DFT results

1. the reaction H2* → 2 H* on Ru(0001) precovered with 6.9 Cl per nm², 1.02 nm² cell: harmonic transition-state theory on optB88-vdW//rev-vdW-DF2 (remark: the same calculation in rev-vdW-DF2 missed its lab check on clean surfaces' barriers) log10(k$_f$/s⁻¹) at 200 °C 7.8, log10(k$_f$/s⁻¹) at 300 °C 8.2, log10(k$_f$/s⁻¹) at 400 °C 8.4, log10 of the backward rate constant in site⁻¹ s⁻¹ at 300 °C and unit coverages 8.7